First-principles data

binary-encounter-Bethe (BEB) theory on Hartree-Fock orbitals with an ωB97M-V threshold gives gaseous La(NH2)(NMe2)2 (name: amidobis(dimethylamido)lanthanum) (remark: not checked against measurements) a total electron-impact ionization cross section Q<sub>ion</sub>(8 eV) of 0.165 Å², a total electron-impact ionization cross section Q<sub>ion</sub>(10 eV) of 0.957 Å², a total electron-impact ionization cross section Q<sub>ion</sub>(12 eV) of 2.21 Å², a total electron-impact ionization cross section Q<sub>ion</sub>(15 eV) of 4.56 Å², a total electron-impact ionization cross section Q<sub>ion</sub>(20 eV) of 9.54 Å² and a total electron-impact ionization cross section Q<sub>ion</sub>(30 eV) of 16.7 Å².